First-principles data

Q: What does DFT-PBEsol give for Mo2CrMn3 (space group R-3m, no. 166) (+1% biaxial strain in the (0001) plane, other dimensions held)?
A: The density of states within about 0.2 eV of the Fermi level is 1.488 states/eV per atom, the energy relative to the unstrained cell is 5.000 meV/atom and the mean in-plane stress, positive in tension is 6.425 GPa.